Calculated properties

At the PBE0@PBE level, a nanosheet of Si₃H (Cl-terminated in place of the outermost H) shows a computed band gap of 2.19 eV.

According to DFT (PBEsol), Si-site As (6-fold site) in monoclinic IrPtSi₂ [P2₁/m] (1/16 substitution) has a lattice parameter a of 5.420 Å, a b-axis lattice constant of 3.584 Å, a length of lattice vector c of 6.014 Å, an avg. dopant–NN distance (6 neighbors) of 2.531 Å and an atomic volume change ΔΩ/Ω_0 of 0.749 %.

At the PBE+D3(BJ) level, a nanosheet of monoclinic MoVS₃Te [Pm] (1-layer-thick film) shows a maximum local spin moment of 0.000 Bohr magnetons.

At the r2SCAN meta-GGA level, silver subfluoride (Ag2F) [P-3m1] shows a D(E) averaged from about 0.2 eV below to about 0.2 eV above E_F of 0.113 states/eV per atom.

At the r2SCAN meta-GGA level, tetragonal ordered Hf₀.₅Zr₀.₅GeO₄ [I4̄] shows a computed widest gap in the density of states around E_F of 4.734 eV and a computed occupied-unoccupied gap of 4.734 eV.

At the r2SCAN meta-GGA level, the (112̄0) face of rhombohedral KInS₂ [R3̄m] (film thickness 5.8 Å) shows a γ_surf of 0.44 J/m2.

At the DFT (PBEsol) level, Ti2GeSi3 [C2] shows a lattice parameter a of 4.814 Å, a b-axis lattice constant of 8.274 Å, a length of lattice vector c of 4.910 Å, a mass density of 4.921 g/cm^3, an average nearest-neighbor distance ⟨d_NN⟩ of 2.545 Å and an average distance between Si and its 10 nearest neighbours of 2.680 Å.

At the BLYP level, tetragonal In₂AsN [P4̄m2] shows a mean atomic volume of 23.7 A^3/atom.

According to RPBE+D3(BJ), the (110) face of zincblende HgTe (film thickness 14.1 Å) has an E_vac − E_CBM of 4.20 eV. In the lab, HgTe (F-43m) shows an electron affinity of 5.5 eV.

At the DFT (PBEsol) level, the (101̄0) face of wurtzite InP (film thickness 3.6 Å) shows an E_vac − E_CBM of 3.56 eV. In experiments on InP (F-43m), the electron affinity is 4.4 eV (approximate value).

At the DFT-LDA level, a nanosheet of ordered MoSe₀.₅Te₁.₅ (remark: doubtful) shows an ionization potential of 4.71 eV.

According to DFT (PBEsol), the (100) face of tetragonal CaMn₂Ge₂ [I4/mmm] (film thickness 5.9 Å) has a vacuum work function of 3.84 eV.

At the r2SCAN meta-GGA level, hexagonal Nb₃CN₂ [P6̄m2] shows a lattice parameter a of 2.987 Å and a length of lattice vector c of 8.594 Å.

At the r2SCAN meta-GGA level, tetragonal La₃Te₂S [I4/mmm] shows a formation energy of -1.99 eV per atom.

According to HSE06 hybrid DFT, the (110) face of thortveitite-type Mg₂As₂O₇ [C2/m] (film thickness 5.2 Å) (remark: doubtful: the cells may differ in a second way, such as a distortion that only some of them made, so their differences needn't come from the stated change) has a computed band gap of 4.94 eV.

At the DFT (PBE) level, the (001) surface of Ti3Sn [Cmcm] (4.7 Å film) shows a γ_surf of 1.52 J/m2.